Simulation summary

Formula  Space group  Theory  Remark  Result
Al2Ga4Zn5  C2/m  r2SCAN meta-GGA  -  elastic constant (C11) 91.2 GPa; elastic constant (C12) 66.4 GPa; elastic constant (C13) 48.2 GPa; elastic constant (C22) 117 GPa; elastic constant (C23) 50.8 GPa; elastic constant (C33) 125 GPa
ZrScB4  Immm  r2SCAN meta-GGA  -  elastic constant (C11) 553 GPa; elastic constant (C12) 48.5 GPa; elastic constant (C13) 91.7 GPa; elastic constant (C22) 547 GPa; elastic constant (C23) 92.3 GPa; elastic constant (C33) 424 GPa
Rb2VO8P2  P2_12_12_1  r2SCAN+U  -  elastic constant (C11) 81.6 GPa; elastic constant (C12) 21.0 GPa; elastic constant (C13) 18.4 GPa; elastic constant (C22) 62.0 GPa; elastic constant (C23) 27.7 GPa; elastic constant (C33) 38.9 GPa
Sn3Se2S2  C2/m  r2SCAN+rVV10  -  elastic constant (C46) 0.8 GPa
Tm2Pt  Pnma  r2SCAN meta-GGA  -  elastic constant (C11) 111 GPa; elastic constant (C12) 58.7 GPa; elastic constant (C13) 60.8 GPa; elastic constant (C22) 130 GPa; elastic constant (C23) 66.9 GPa; elastic constant (C33) 130 GPa
FeP2TeO8  P-1  r2SCAN+U  -  elastic constant (C44) 15.2 GPa; elastic constant (C55) 21.1 GPa; elastic constant (C66) 12.8 GPa; elastic constant (C14) -2.8 GPa; elastic constant (C15) 6.3 GPa; elastic constant (C16) 6.7 GPa
barium hexathiodiphosphate(IV)  P2_1/c  r2SCAN+rVV10  -  elastic constant (C44) 22.6 GPa; elastic constant (C55) 23.1 GPa; elastic constant (C66) 12.6 GPa; elastic constant (C15) -3.1 GPa; elastic constant (C25) -1.0 GPa; elastic constant (C35) -1.3 GPa
Sc2SnSb  Cmcm  r2SCAN meta-GGA  -  elastic constant (C11) 118 GPa; elastic constant (C12) 33.5 GPa; elastic constant (C13) 68.6 GPa; elastic constant (C22) 152 GPa; elastic constant (C23) 23.9 GPa; elastic constant (C33) 120 GPa
ZrV6P4  P-6m2  r2SCAN meta-GGA  -  elastic constant (C11) 288 GPa; elastic constant (C12) 158 GPa; elastic constant (C13) 105 GPa; elastic constant (C33) 312 GPa; elastic constant (C44) 115 GPa
RuCoZr2  P4/mmm  r2SCAN meta-GGA  -  elastic constant (C11) 294 GPa; elastic constant (C12) 97.7 GPa; elastic constant (C13) 99.0 GPa; elastic constant (C33) 269 GPa; elastic constant (C44) 64.6 GPa; elastic constant (C66) 65.0 GPa
ThB12H12  Cc  r2SCAN meta-GGA  -  elastic constant (C11) 17.9 GPa; elastic constant (C12) 7.9 GPa; elastic constant (C13) 11.3 GPa; elastic constant (C22) 27.2 GPa; elastic constant (C23) 3.2 GPa; elastic constant (C33) 44.0 GPa
Ga4Sc2Sr  Immm  r2SCAN meta-GGA  -  elastic constant (C11) 64.6 GPa; elastic constant (C12) 52.9 GPa; elastic constant (C13) 52.4 GPa; elastic constant (C22) 131 GPa; elastic constant (C23) 27.2 GPa; elastic constant (C33) 139 GPa
Na2SbB3O8  P2_1/c  r2SCAN meta-GGA  -  elastic constant (C44) 20.3 GPa; elastic constant (C55) 39.9 GPa; elastic constant (C66) 37.3 GPa; elastic constant (C15) 30.1 GPa; elastic constant (C25) 3.3 GPa; elastic constant (C35) 17.8 GPa
Ca4Sr2Ba3  C2/m  r2SCAN meta-GGA  -  elastic constant (C46) 1.9 GPa
SnCuSm  P6_3/mmc  r2SCAN meta-GGA  -  elastic constant (C11) 168 GPa; elastic constant (C12) 59.8 GPa; elastic constant (C13) 49.6 GPa; elastic constant (C33) 88.2 GPa; elastic constant (C44) 54.4 GPa
calcium ruthenium trioxide  R-3  r2SCAN meta-GGA  -  elastic constant (C11) 249 GPa; elastic constant (C12) 155 GPa; elastic constant (C13) 93.6 GPa; elastic constant (C33) 182 GPa; elastic constant (C44) 56.7 GPa; elastic constant (C14) 5.5 GPa
AgYBaS3  Cmcm  r2SCAN meta-GGA  -  elastic constant (C44) 14.4 GPa; elastic constant (C55) 30.0 GPa; elastic constant (C66) 37.9 GPa
Ti4GeAs7  Pm  r2SCAN meta-GGA  -  elastic constant (C44) 66.4 GPa; elastic constant (C55) 84.3 GPa; elastic constant (C66) 98.6 GPa; elastic constant (C15) -1.1 GPa; elastic constant (C25) -0.7 GPa; elastic constant (C35) 3.1 GPa
In3SnS6  P21/m  r2SCAN+rVV10  elastically unstable  elastic constant (C46) -2.2 GPa
Ca4Al2(CO3)(OH)12·5H2O  P1  r2SCAN+rVV10  -  elastic constant (C45) -2.4 GPa; elastic constant (C46) 2.1 GPa; elastic constant (C56) -7.2 GPa
ScMgBa2Se5  Cmc2_1  r2SCAN+rVV10  -  elastic constant (C44) 10.3 GPa; elastic constant (C55) 22.4 GPa; elastic constant (C66) 18.6 GPa
Pt4RuW  C2/m  r2SCAN meta-GGA  -  elastic constant (C44) 125 GPa; elastic constant (C55) 107 GPa; elastic constant (C66) 150 GPa; elastic constant (C15) 29.1 GPa; elastic constant (C25) -25.3 GPa; elastic constant (C35) -9.4 GPa
In21Pd10La4  C2/m  r2SCAN meta-GGA  -  elastic constant (C11) 137 GPa; elastic constant (C12) 54.1 GPa; elastic constant (C13) 54.7 GPa; elastic constant (C22) 143 GPa; elastic constant (C23) 80.4 GPa; elastic constant (C33) 131 GPa
CuNi2Nb  Pmmn  r2SCAN meta-GGA  -  elastic constant (C44) 72.9 GPa; elastic constant (C55) 33.3 GPa; elastic constant (C66) 60.4 GPa
C36H34N2NiO6  P-1  r2SCAN+rVV10  -  elastic constant (C11) 19.2 GPa; elastic constant (C12) 11.1 GPa; elastic constant (C13) 10.2 GPa; elastic constant (C22) 20.2 GPa; elastic constant (C23) 11.6 GPa; elastic constant (C33) 52.0 GPa
YLaTeS  R3m  r2SCAN+rVV10  -  elastic constant (C11) 118 GPa; elastic constant (C12) 40.9 GPa; elastic constant (C13) 57.9 GPa; elastic constant (C33) 138 GPa; elastic constant (C44) 56.7 GPa; elastic constant (C14) -12.4 GPa
C18H18N4NiO6  P-1  r2SCAN+rVV10  -  elastic constant (C44) 6.7 GPa; elastic constant (C55) 5.1 GPa; elastic constant (C66) 15.9 GPa; elastic constant (C14) -2.3 GPa; elastic constant (C15) -2.9 GPa; elastic constant (C16) 2.3 GPa
Sn3GaNb12  Pmmm  r2SCAN meta-GGA  -  elastic constant (C44) 30.7 GPa; elastic constant (C55) 28.2 GPa; elastic constant (C66) 30.5 GPa
AgYSi  P-62m  r2SCAN meta-GGA  -  elastic constant (C11) 161 GPa; elastic constant (C12) 51.4 GPa; elastic constant (C13) 64.0 GPa; elastic constant (C33) 170 GPa; elastic constant (C44) 71.2 GPa
Mn2Ti6Hf  C2/m  r2SCAN meta-GGA  -  elastic constant (C46) -6.0 GPa
BiNi9Mn2  P4/mmm  r2SCAN meta-GGA  -  elastic constant (C11) 250 GPa; elastic constant (C12) 136 GPa; elastic constant (C13) 136 GPa; elastic constant (C33) 231 GPa; elastic constant (C44) 97.7 GPa; elastic constant (C66) 112 GPa
Sc2Ni3Cu4  Fmmm  r2SCAN meta-GGA  elastically unstable  elastic constant (C44) 71.1 GPa; elastic constant (C55) -61.6 GPa; elastic constant (C66) 71.5 GPa